First-principles data

When rhombohedral HfZrCS (R3m) is calculated with r²SCAN+rVV10, the formation energy per atom is -1.61 eV/atom.

We ran DFT-LDA on neutral antisite vanadium on the molybdenum sublattice (next to 4 Ge, 8 Mo and 2 V) in tetragonal VMo5Ge2 (P-4m2) (supercell size: 32 atoms) and found that its density of states N(E) averaged over approximately EF ± 0.4 eV is 0.516 states/eV per atom.

As measured, undoped Mg2SiO4 (forsterite, Pnma) has a band gap of 8.7 eV (300 K, normal-incidence specular reflectance). We ran HISS on Sn_Si in orthorhombic Mg2SiO4 (Cmc21) (on 1 of 6 sublattice sites) and found that its calculated width of the largest electronic gap close to EF is 7.401 eV and its calculated energy gap between occupied and unoccupied states is 7.401 eV.

When rhombohedral TbTlSe2 (R-3m) is calculated with PBEsol+U+SOC, the magnetization M is 1.48 μB/atom.

When Ce_Sr in antiferrodistortive SrTiO3 (on 1 of 8 sublattice sites) is calculated with SevenNet-l3i5 (machine-learned potential), the energy of substitution is -0.55 eV.

When Ti_Cr^{0} in cubic TiTaCr4 (F-43m) (24-site supercell, all Δμ = 0 relative to the elemental phases) is calculated with DFT-LDA (remark: doubtful: it includes the strain energy of another functional's geometry), the energy of formation is -0.02 eV.

When Nb_Ag in β-AgAlO2 (on 1 of 8 sublattice sites) is calculated with r2SCAN meta-GGA, the a-axis length is 5.343 Å, the b lattice parameter is 7.067 Å, the lattice constant c is 5.420 Å, the avg. dopant–NN distance (4 neighbors) is 2.254 Å and the ΔV/V (per-atom volumes) is 0.482 %.

We ran HSE06 hybrid DFT on V_O^{0} (site 1 of 2) in monoclinic LuH2O2Cl (P21/m) (supercell size: 24 atoms) and found that its mean radial shift ⟨Δr⟩ of the defect's first neighbours (negative if inward) is -1.081 Å and its largest host-atom relaxation distance is 1.081 Å.

When V_Nb^{0} (site 1 of 2) in monoclinic Ta4Nb2TiC7 (Cm) (supercell size: 42 atoms) is calculated with r²SCAN+rVV10+SOC, the density of states N(E) averaged over approximately EF ± 0.4 eV is 0.274 states/eV per atom.

When rhombohedral Zr2Ti2CrN5 (R3m) is calculated with BEEF-vdW, the density of states N(E) averaged over approximately EF ± 0.4 eV is 0.371 states/eV per atom, the electron spin polarization in an energy window around EF is -5.10 % and the maximum site-projected spin moment is 2.399 Bohr magnetons.

When the (11-20) surface of IrCo4Ag3 (P3m1) (6.7 Å film) is calculated with r2SCAN meta-GGA, the E_vac − EF is 4.31 eV.

We ran HSE06 hybrid DFT on rhombohedral LiAlS2 (R3m) and found that its volume per atom is 17.1 Å³ per atom.

We ran optB88-vdW on V_Zr^{0} (5-fold site) in triclinic HfZr2Pd4As4 (P1) (supercell size: 33 atoms) and found that its density of states N(E) averaged over approximately EF ± 0.4 eV is 0.420 states/eV per atom.

We ran GGA-PBEsol on tetragonal Ca2Zn7Al (P-4m2) and found that its density of states N(E) averaged over approximately EF ± 0.4 eV is 0.438 states/eV per atom.

When MnFe4PtNi4 (P4mm) is calculated with SevenNet-l3i5 (machine-learned potential) (remark: doubtful: it relaxed to a cell whose proportions differ from the given one's by over 8%), the formation energy per atom is -0.08 eV/atom.

When fluorite-type AuAl2 is calculated with PBEsol+D3, the density of states N(E) averaged over approximately EF ± 0.2 eV is 0.291 states/eV per atom and the ⟨vF⟩ is 11.46 10⁵ m/s.

We ran HSE06 hybrid DFT on triclinic Cd3ZnS3Te (P1) and found that its calculated VBM–CBM gap is 1.20 eV.

When a two-dimensional crystal of orthorhombic TaMoS2Se2 (Pmc21) (2-layer) is calculated with SG4, the density of states N(E) averaged over approximately EF ± 0.2 eV is 0.518 states/eV per atom.

When the (11-20) trigonal Pb2SnSSe2 surface (P-3m1) (slab thickness = 8.5 Å) is calculated with r²SCAN+rVV10 (remark: doubtful: it includes the strain energy of another functional's geometry), the specific surface energy is 0.42 J/m^2.

When the (11-20) trigonal CaAg2Se2 surface (P-3m1) (slab thickness = 6.4 Å) is calculated with HSE06 hybrid DFT, the specific surface energy is 0.53 J/m^2.

When Mg_Ti in tetragonal TiAu2 (I4/mmm) (x_Mg = 11.1%) is calculated with PBEsol+DMFT, the long-time d-shell moment in the paramagnet (maximum over sites) is 0.410 Bohr magnetons and the largest instantaneous d-electron local moment is 1.684 Bohr magnetons.

When a (001) slab of Ti5O2 (ca. 8 Å thick) is calculated with GGA-PBEsol, the density of states N(E) averaged over approximately EF ± 0.2 eV is 0.887 states/eV per atom.

We ran r2SCAN meta-GGA on Ba substituting for Rb in RbKCuAs (P21/m) (1 in 8) and found that its energy of substitution is 0.20 eV.

We ran N12-SX on tetragonal FeGa3 (P42/mnm) and found that its calculated width of the largest electronic gap close to EF is 0.940 eV and its calculated energy gap between occupied and unoccupied states is 0.940 eV.